Calculated properties

We ran r²SCAN on Ho4Se (Pbcm) and found that its V/N is 28.5 Å3/atom.